First-principles data

- AgAlP2S6 in P-31c: r2SCAN+rVV10 incompressibility 35 GPa